First-principles data

RPBE run on orthorhombic PdSnSe2 (Pmn2_1) (remark: on (101)) finished: Cdl (RPBE) = 13.8 μF/cm², RPBE potential of zero charge U_PZC = 0.07 V
RPBE run on tetragonal Ni2B (I4/mcm) (remark: on (211)) finished: Cdl (RPBE) = 14.8 μF/cm², RPBE potential of zero charge U_PZC = 0.27 V
RPBE run on hexagonal BiPd2Te2 (P6_3/mmc) (remark: on (0001)) finished: Cdl (RPBE) = 14.0 μF/cm², RPBE potential of zero charge U_PZC = 0.01 V
RPBE run on monoclinic Pd3Se4 (C2/m) (remark: on (001)) finished: Cdl (RPBE) = 12.4 μF/cm², RPBE potential of zero charge U_PZC = 0.45 V